{"formula": "ZrCoAs", "sg": "Pnma, no. 62", "xc": "DFT (LDA)", "calculated bandgap energy [eV]": 0.00}